{"formula": "TiTaMn4", "sg": "P-3m1", "xc": "MVS", "remark": "doubtful", "magnetic moment per atom [μB/atom]": 0.81}
{"formula": "TiFe6Ge6", "sg": "Immm", "case": "on the lattice of MnFe6Ge6", "xc": "r²SCAN", "magnetic moment per atom [μB/atom]": 1.09}
{"formula": "Ag5CoAl4", "sg": "P4/mmm", "xc": "r²SCAN", "magnetic moment per atom [μB/atom]": 0.17}
{"formula": "FePd2Ag", "sg": "P4/mmm", "xc": "PBEsol+SOC", "magnetic moment per atom [μB/atom]": 0.88}
{"formula": "CsNpAgS3", "sg": "Cmcm", "xc": "HSE", "magnetic moment per atom [μB/atom]": 0.50}
{"formula": "Mn2AlInN", "sg": "P4/mmm", "case": "same cell size and shape as Mn2FeInN", "xc": "GGA-PBEsol", "magnetic moment per atom [μB/atom]": 0.49}
{"formula": "MnCo4Pt", "sg": "P2/m", "case": "uniaxially strained by +4.5% along [100]", "xc": "GGA-PBEsol", "magnetic moment per atom [μB/atom]": 1.66}
{"formula": "NbVI6", "sg": "P-31m", "case": "uniaxial strain ∥ [11-20]: +1.5%, transverse dimensions constant", "xc": "DFT-LDA", "magnetic moment per atom [μB/atom]": 0.37}
{"formula": "CoMn2Ni6", "sg": "C2/m", "xc": "r²SCAN", "magnetic moment per atom [μB/atom]": 1.40}
{"formula": "CoCu5Pd3", "sg": "Imm2", "xc": "DFT-LDA", "magnetic moment per atom [μB/atom]": 0.23}
{"formula": "Mn5SeTe4", "sg": "I-4m2", "xc": "GGA-PBEsol", "remark": "not the ground state", "magnetic moment per atom [μB/atom]": 2.41}
{"formula": "TiV2NbO8", "sg": "P2/m", "case": "under 5 GPa pressure", "xc": "r²SCAN", "magnetic moment per atom [μB/atom]": 0.25}